| Compound | Space group | System | Method | DOS within ~0.2 eV of E_F [states/eV per atom] |
|---|---|---|---|---|
| ZrY2Mg6 | P6/mmm, no. 191 | (11-20)-oriented surface, 8.9 Å thick film | HSE06 hybrid DFT | 0.970 |
| V2WSi6 | C222 | (001) surface, 6.4 Å film | HISS | 0.536 |